Calculations on the reaction Si-O + H2 → Si-H + H-O of one molecule with one Si-O bond in a-SiOC (9 at.% C, H-free, Si42C10O64 supercell) (at one 1.63 Å bond picked as typical, with the attacked Si bonded to 4 O, and the leaving O to 2 Si at an angle of 134° to the bond) with transition-state theory on r2SCAN+rVV10 (remark: not checked against measurements; the glass is a bond-switching model; no tunnelling or back reaction) yield a lg A at 25 °C (prefactor A in s⁻¹, incl. ZPVE contribution) of 12.8, a log10 of the first-order rate constant in s⁻¹ at 400 °C for a molecule adjacent to the bond of -6.6, a log10 of the number of reactions per bond per second at 400 °C when equilibrated with the gas at 1 bar of -13.4, a lg A at 400 °C (prefactor A in s⁻¹, incl. ZPVE contribution) of 12.5, a log10 of the first-order rate constant in s⁻¹ at 900 °C for a molecule adjacent to the bond of 1.4 and a log10 of the number of reactions per bond per second at 900 °C when equilibrated with the gas at 1 bar of -4.9.